Calculated properties

Task: estimate the HSE06 ΔSCF result for a Si atom (bonded to 3 O at 1.60 to 1.61 Å and 1 Cl at 2.02 Å; bonded to the added Cl; 3.8 Å into the amorphous SiO2 from the interface) at an O dangling bond (backed by one Si) with Cl in place of the O (charge 0; 4.0 Å into the amorphous SiO2 from the interface) in a stack of SiO₂/Si(001) interface (remark: atoms' shifts narrowly missed their lab check; one small model of the interface; the frozen core made Si's shifts 12% too large in test molecules).
Answer: Si 2p binding energy shift with respect to the same atom without the defect 0.38 eV

Q: What does HSE06 ΔSCF give for a Si atom (bonded to 4 N at 1.67 to 1.82 Å; 3.1 Å from the defect's centre; 6.9 Å into the amorphous Si3N4 from the interface) at an N vacancy (charge +1; 4.6 Å into the amorphous Si3N4 from the interface) in a stack of SiO2 on Si3N4 (remark: atoms' shifts narrowly missed their lab check; one small model of the interface; the frozen core made Si's shifts 12% too large in test molecules; not converged with the cell's size)?
A: The ΔEB(Si 2p) referenced to the average line position inside the a-Si₃N₄ layer without the defect is 0.58 eV.

Task: estimate the r²SCAN ΔSCF on HSE06 geometries result for a Si atom (bonded to 3 Si at 2.32 to 2.35 Å and 1 Sb at 2.60 Å; bonded to the added Sb; 1.9 Å into the Si from the interface) at a Si dangling bond (backed by three Si) with Sb in place of the Si (charge 0; 0.3 Å into the Si from the interface) in a stack of HfO₂/Si(001) interface (remark: atoms' shifts narrowly missed their lab check; one small model of the interface; the frozen core made Si's shifts 12% too large in test molecules).
Answer: BE(Si 2p) − mean BE(Si 2p inside defect-free Si) -0.01 eV

Task: estimate the PBEsol ΔSCF on HSE06 geometries result for a Si atom (bonded to 1 N at 1.63 Å, 1 O at 1.64 Å, 1 Ge at 2.37 Å and 1 Si at 2.39 Å; bonded to the added N; 0.8 Å into the Si0.5Ge0.5 from the interface) at an O vacancy with added N (charge -1; 0.1 Å into the Si0.5Ge0.5 from the interface) in a stack of SiO₂ on Si₀.₅Ge₀.₅(001) biaxially strained to the Si lattice constant (remark: atoms' shifts narrowly missed their lab check; one small model of the interface; the alloy is an ordered stand-in; includes a wider rearrangement of the stack; atoms move off their sites; the frozen core made Si's shifts 12% too large in test molecules).
Answer: Si 2p binding energy shift with respect to the same atom without the defect -1.30 eV, initial-state contribution to the Si 2p core-level shift relative to the same atom without the defect -1.27 eV and ΔEB^final(Si 2p), screening term only, vs. the same atom without the defect -0.03 eV

Task: estimate the PBEsol ΔSCF on HSE06 geometries result for a Si atom (bonded to 1 O at 1.67 Å, 1 C at 1.86 Å and 2 Si at 2.31 to 2.33 Å; bonded to the added C; 0.7 Å into the Si from the Si/SiO2 interface at the channel's upper face) at a Si dangling bond (backed by two Si and one O) with added CH3 (charge 0; 0.2 Å into the amorphous SiO2 from the Si/SiO2 interface at the channel's upper face) in a stack of HfO₂-on-SiO₂ dielectric stack on the (001) surface of silicon (remark: atoms' shifts narrowly missed their lab check; one small model of the interface; the frozen core made Si's shifts 12% too large in test molecules).
Answer: BE(Si 2p) − mean BE(Si 2p inside defect-free Si) 0.80 eV, initial-state contribution to the Si 2p core-level shift relative to the mean line position inside the defect-free Si 0.22 eV and final-state contribution to the Si 2p core-level shift relative to the mean line inside defect-free Si 0.58 eV

Q: What does HSE06 ΔSCF on r²SCAN geometries give for Al at a substitutional site paired with H at an interstitial site (Al_Si–Hᵢ) in Si (charge 0, atom: Si with 3 Si at 2.34 to 2.35 Å and 1 Al at 2.38 Å, 2.4 Å from the defect) (remark: such values missed their lab check; one k-point can split like atoms by about 0.3 eV; the frozen core may make Si's shifts 10 to 20% too large)?
A: The Si 2p binding energy shift with respect to the pristine bulk is -0.46 eV.

Q: What does PBEsol ΔSCF on HSE06 geometries give for a Si atom (bonded to 3 O at 1.62 to 1.64 Å and 1 In at 2.65 Å; 1.3 Å from the defect's centre; 1.2 Å into the amorphous SiO2 from the interface) at an O vacancy (charge 0; 0.4 Å into the amorphous SiO2 from the interface) in a stack of a-SiO₂/a-InGaZnO₄ stack (model 2) (remark: atoms' shifts narrowly missed their lab check; one small model of the interface; includes a wider rearrangement of the stack; the frozen core made Si's shifts 12% too large in test molecules)?
A: The Si 2p binding energy shift with respect to the same atom without the defect is -1.07 eV, the initial-state contribution to the Si 2p core-level shift relative to the same atom without the defect is -0.33 eV and the ΔEB^final(Si 2p), screening term only, vs. the same atom without the defect is -0.74 eV.

Q: What does r²SCAN ΔSCF on HSE06 geometries give for a Si atom (bonded to 4 O at 1.58 to 1.77 Å; 2.4 Å from the defect's centre; 5.3 Å into the amorphous SiO2 from the interface) at interstitial H (charge +1; 5.7 Å into the amorphous SiO2 from the interface) in a stack of amorphous SiO₂ capped with amorphous HfO₂ (remark: atoms' shifts narrowly missed their lab check; one small model of the interface; the frozen core made Si's shifts 12% too large in test molecules)?
A: The Si 2p binding energy shift with respect to the same atom without the defect is 1.64 eV.

Q: What does HSE06 ΔSCF give for a Si atom (bonded to 2 Ge at 2.40 Å and 1 Si at 2.40 Å; 0.0 Å from the defect's centre; 0.3 Å into the Si0.75Ge0.25 from the Si0.75Ge0.25/SiO2 interface at the channel's lower face) at a Si dangling bond (backed by two Ge and one Si) (charge -1; 0.3 Å into the Si0.75Ge0.25 from the Si0.75Ge0.25/SiO2 interface at the channel's lower face) in a stack of HfO2/SiO2 on Si0.75Ge0.25(001) strained to Si (remark: atoms' shifts narrowly missed their lab check; one small model of the interface; the alloy is an ordered stand-in; the frozen core made Si's shifts 12% too large in test molecules)?
A: The ΔBE(Si 2p) vs. the interior average of defect-free Si₀.₇₅Ge₀.₂₅ is -1.37 eV.

Task: estimate the PBEsol ΔSCF on r²SCAN geometries result for a Si atom (bonded to 2 O at 1.66 to 1.70 Å and 3 Mo at 2.63 to 2.80 Å; 3.3 Å from the defect's centre; 2.4 Å into the amorphous SiO2 from the electrode's outer plane) at Cl on O's site (2.0 Å into the amorphous SiO2 from the electrode's outer plane) in a stack of a-SiO₂ between two Mo(110) contacts (1.8 extra O/nm²) (remark: atoms' shifts narrowly missed their lab check; one small model of the interface; the stack has a lower, rebuilt form; includes a wider rearrangement of the stack; atoms move off their sites; the frozen core made Si's shifts 12% too large in test molecules).
Answer: Si 2p binding energy shift with respect to the same atom without the defect -1.97 eV, initial-state contribution to the Si 2p core-level shift relative to the same atom without the defect -0.52 eV and ΔEB^final(Si 2p), screening term only, vs. the same atom without the defect -1.45 eV

Q: What does PBEsol ΔSCF on HSE06 geometries give for a Si atom (bonded to 2 O at 1.60 to 1.61 Å and 2 N at 1.69 to 1.73 Å; 0.8 Å into the amorphous SiO2 from the interface) in a stack of nitrided SiO2 on Si0.75Ge0.25(110) strained to Si (remark: atoms' shifts narrowly missed their lab check; one small model of the interface; the frozen core made Si's shifts 12% too large in test molecules; includes this model's interface dipole)?
A: The Si 2p binding energy shift relative to the average inside the Si₀.₇₅Ge₀.₂₅ layer is 2.23 eV, the initial-state Si 2p binding-energy shift with respect to the average line position in the Si₀.₇₅Ge₀.₂₅ interior is 0.67 eV and the final-state (relaxation) component of the Si 2p chemical shift referenced to the mean peak position inside the Si₀.₇₅Ge₀.₂₅ is 1.56 eV.

Q: What does r²SCAN ΔSCF on HSE06 geometries give for a Si atom (bonded to 4 O at 1.61 to 1.64 Å; 4.6 Å into the amorphous SiO2 from the interface) in a stack of SiO2 on 3C-SiC(001) (remark: atoms' shifts narrowly missed their lab check; one small model of the interface; the frozen core made Si's shifts 12% too large in test molecules; includes this model's interface dipole)?
A: The core-level Si 2p binding-energy shift (relative to the mean line inside the 3C-SiC) is 2.55 eV.